Calculated properties

compound  system  functional  remark  electron affinity [eV]
ZnMgAsCl  2D sheet  HSE  doubtful  3.60
WTe2  2D sheet  HSE06@PBE  doubtful: the step to a band edge, which was taken from another method's bands, may not hold here  3.23
InTe  2D sheet, on the lattice of InSe  GGA-PBE  -  3.74
WMo3SSe7  sheet, -1% biaxial strain in its plane  WC  doubtful  3.87